## YGaS3 [Ama2]
r2SCAN+rVV10 results
nearest neighbours (Ga–S): 2.23 Å
nearest neighbours (Y–S): 2.66 Å

## CoPSe [Pbca]
r²SCAN results
nearest neighbours (Co–P): 2.21 Å
nearest neighbours (P–Se): 2.33 Å

## SrMo2O2(P2O7)2 [P21/c]
r2SCAN+U results
nearest neighbours (P–O): 1.48 Å
nearest neighbours (Mo–O): 1.68 Å
nearest neighbours (Sr–O): 2.51 Å

## Sr2MnZrO6 [Fm-3m]
r2SCAN+U results
nearest neighbours (Mn–O): 1.90 Å
nearest neighbours (Zr–O): 2.06 Å
nearest neighbours (Sr–O): 2.80 Å

## Tl2SiS3 [P-1]
r2SCAN+rVV10 results
nearest neighbours (Si–S): 2.08 Å
nearest neighbours (Tl–S): 2.98 Å

## Li<sub>4</sub>BH<sub>10</sub>N<sub>3</sub> [I2<sub>1</sub>3, cubic]
r²SCAN results
nearest neighbours (N–H): 1.02 Å
nearest neighbours (B–H): 1.22 Å
nearest neighbours (Li–H): 2.00 Å
nearest neighbours (Li–N): 2.05 Å

## Ag<sub>2</sub>CaO<sub>4</sub> [I4<sub>1</sub>/a, tetragonal]
r²SCAN results
nearest neighbours (Ag–O): 2.00 Å
nearest neighbours (Ca–O): 2.47 Å

## InAgF<sub>4</sub> [P2<sub>1</sub>/c, monoclinic]
r²SCAN results
nearest neighbours (In–F): 2.03 Å
nearest neighbours (Ag–F): 2.31 Å

## 1T-Nb<sub>2</sub>CS<sub>2</sub>
r2SCAN+rVV10 results
nearest neighbours (Nb–C): 2.24 Å
nearest neighbours (Nb–S): 2.49 Å

## pyrochlore lutetium pyrogermanate
r²SCAN results
nearest neighbours (Ge–O): 1.90 Å
nearest neighbours (Lu–O): 2.12 Å

## MnRbP [P4/nmm, tetragonal]
r2SCAN+rVV10 results
nearest neighbours (Mn–P): 2.50 Å
nearest neighbours (Rb–P): 3.37 Å

## Cu<sub>2</sub>HfP<sub>2</sub> [P-3m1, trigonal]
r²SCAN results
nearest neighbours (Cu–P): 2.30 Å
nearest neighbours (Hf–P): 2.66 Å

## HfSiS [P4/nmm, tetragonal]
r²SCAN results
nearest neighbours (Si–Si): 2.49 Å
nearest neighbours (Hf–S): 2.65 Å

## NaBe4SbO7 [P63mc]
r²SCAN results
nearest neighbours (Be–O): 1.63 Å
nearest neighbours (Sb–O): 1.98 Å
nearest neighbours (Na–O): 2.71 Å

## Sr6Se5S [C2/m]
r2SCAN+rVV10 results
nearest neighbours (Sr–S): 3.05 Å
nearest neighbours (Sr–Se): 3.10 Å

## AlSrGeH [P3m1, trigonal]
r²SCAN results
nearest neighbours (Al–H): 1.73 Å
nearest neighbours (Al–Ge): 2.50 Å
nearest neighbours (Sr–H): 2.51 Å